DFT results

Formula, System, Functional, Remark, Result
free-standing cubic (P-43m) ZrO2(111) slab with 5 cation layers, "at +3% biaxial strain, bare, held to its symmetry", r²SCAN+rVV10, not checked against measurements; keeps its phase only while its symmetry is held, ECN of cation layer 1 from the P+ surface 6.1; ECN of cation layer 2 from the P+ surface 7.0; ECN of cation layer 3 from the P+ surface 7.1; ECN of cation layer 4 from the P+ surface 7.0; ECN of cation layer 5 from the P+ surface 5.9
a free-standing (001) film of 4 cation layers cut from polar orthorhombic (Pca21) HfO2, "polar axis c, with 2 H2O taken up on each face and 1 × (H⁺ taken off on the positive face and H⁺ added on the negative face) per 26 Å² cell", r²SCAN+rVV10, not checked against measurements, ECN of cation layer 1 from the P+ surface 6.8; ECN of cation layer 2 from the P+ surface 6.8; ECN of cation layer 3 from the P+ surface 6.7; ECN of cation layer 4 from the P+ surface 6.8
vacuum-separated Hf0.5Zr0.5O2 (110) slab containing 8 cation planes and constructed from the non-centrosymmetric orthorhombic structure (space group Pca2_1), "+1.5% in-plane biaxial strain, no adsorbates, polar axis along [001], Hf and Zr on alternating planes", r²SCAN+rVV10, not checked against measurements, "effective coordination number in cation layer 1 from the surface, averaged over both faces 5.2; effective coordination number in cation layer 2 from the surface, averaged over both faces 6.5; effective coordination number in cation layer 3 from the surface, averaged over both faces 6.8; effective coordination number in cation layer 4 from the surface, averaged over both faces 6.7"